Calculated properties

r2SCAN gives Tc2RuPd (space group P63/mmc, no. 194) a compression modulus of 286 GPa.
PBE predicts that ZrCoH3 (space group Cmcm, no. 63) has a compression modulus of 151 GPa.
PBE gives Ba2Ti3V2O9 (space group P4/mmm, no. 123) a compression modulus of 177 GPa.
r2SCAN+rVV10 predicts that Sr2ThF8 (space group I4/mmm) (no spin) has a compression modulus of 53 GPa.
r2SCAN gives Li3Ba3Sn2As (space group P-6m2, no. 187) (spin-unpolarized) a compression modulus of 29 GPa.
r2SCAN gives Sc3Ni2CdAl3 (space group P-6, no. 174) a compression modulus of 103 GPa.
r2SCAN gives fluorite-type CoSi2 (space group Fm-3m, no. 225) a compression modulus of 198 GPa. In the lab, CoSi2 (Fm-3m) shows a bulk modulus of 158 GPa (298 K, 660 Å film on Si(100), from fitted C11 and C12, Brillouin scattering).
r2SCAN predicts that Pt8In2P (space group P4/mmm, no. 123) has a compression modulus of 224 GPa.
r2SCAN predicts that YPtGa4 (space group Cmcm) has a compression modulus of 101 GPa.
r2SCAN predicts that CdTi(BO3)2 (space group R-3c, no. 167) has a compression modulus of 154 GPa.
r2SCAN predicts that ZrTa3O6 (space group R-3, no. 148) has a compression modulus of 153 GPa.
PBE gives NiRh3As2 (space group P-4m2, no. 115) a compression modulus of 189 GPa.
r2SCAN gives SrAg2Ge2 (space group I4/mmm, no. 139) a compression modulus of 69 GPa.
r2SCAN gives K2NaAlF6 (space group Fm-3m) a compression modulus of 54 GPa.
r2SCAN predicts that LaRe4Si2 (space group Cmmm, no. 65) has a compression modulus of 177 GPa.
r2SCAN gives NbFe2P2 (space group I4/mmm, no. 139) a compression modulus of 246 GPa.
r2SCAN predicts that Zr3Ta2BeSi3 (space group P63/mcm, no. 193) (spin-unpolarized) has a compression modulus of 170 GPa.
r2SCAN predicts that Fe2WO6 (space group Pbcn, no. 60) has a compression modulus of 199 GPa.
r2SCAN+rVV10 gives TlC3F (space group R-3m, no. 166) a compression modulus of 65 GPa.
r2SCAN gives EuSi2 (space group I41/amd) a compression modulus of 65 GPa.
r2SCAN+rVV10 predicts that ScPdP (space group F-43m, no. 216) has a compression modulus of 131 GPa.
r2SCAN+U predicts that NiPtRh2O6 (space group R3) has a compression modulus of 230 GPa.
r2SCAN+rVV10 predicts that Al3AsO6 (space group R-3, no. 148) has a compression modulus of 80 GPa.
r2SCAN predicts that V2BP (space group P63/mmc) has a compression modulus of 211 GPa.
r2SCAN predicts that Ni4CuZnSi2 (space group P4/mmm, no. 123) has a compression modulus of 208 GPa.
r2SCAN predicts that hexagonal ScRuSi has a compression modulus of 170 GPa.
r2SCAN predicts that ReRuAl2 (space group P4/nmm, no. 129) has a compression modulus of 221 GPa.
r2SCAN predicts that Pd6Au2B (space group P-3m1, no. 164) has a compression modulus of 169 GPa.
r2SCAN gives Li3Zn2PN4 (space group I-42m, no. 121) a compression modulus of 127 GPa.
r2SCAN gives Heusler LuPd2Pb a compression modulus of 111 GPa.
PBE predicts that calcite-type GaBO3 (space group R-3c, no. 167) has a compression modulus of 184 GPa.
PBE predicts that PdO2 (space group Pnma, no. 62) has a compression modulus of 120 GPa.